{"formula": "Zn3BeSe4", "sg": "P-43m", "case": "Cr on Zn's site", "xc": "r2SCAN, against HSE06's band edges", "defect's donor level, below the conduction-band bottom [eV]": 2.27, "defect's acceptor level, above the valence-band top [eV]": 2.24, "defect's deepest level, from the nearer band edge [eV]": 0.74}
{"formula": "Cu5Y12Sb", "sg": "Immm, #71", "xc": "PBEsol", "calculated band gap [eV]": 0.00}
{"formula": "olivine ZnLi2Br4", "xc": "r2SCAN+rVV10", "formation energy [eV per atom]": -1.43}
{"formula": "Bi2Rh2Li3", "sg": "R3m, #160", "case": "(0001)-oriented surface, slab: large", "xc": "RPBE", "adsorption energy of O by RPBE [eV]": -0.99, "adsorption energy of OH by RPBE [eV]": -1.83, "adsorption energy of O less that of OH by RPBE [eV]": 0.84}